Computed values

monoclinic sodium thallium ruthenium oxide Na3Tl2RuO6 in C2/m by r²SCAN => states at the Fermi level 0.21 per eV per atom
monoclinic strontium palladium silicide Sr2Pd2Si in C2/c by r²SCAN => states at the Fermi level 0.54 per eV per atom
MgZr in P4/nmm by r²SCAN => states at the Fermi level 0.59 per eV per atom
Ca2Cu4AsP3 in P-4m2 by r²SCAN => states at the Fermi level 0.27 per eV per atom
hexagonal Ba2Mg12Ag7 intermetallic in P-6 by r²SCAN => states at the Fermi level 0.38 per eV per atom
hexagonal barium copper arsenide BaCuAs in P63/mmc by r2SCAN+rVV10 => states at the Fermi level 0.066 per eV per atom
IrBi4 in R-3m by r2SCAN+rVV10 => states at the Fermi level 0.23 per eV per atom
MnFe5Rh6 in Cmmm by r²SCAN => states at the Fermi level 0.56 per eV per atom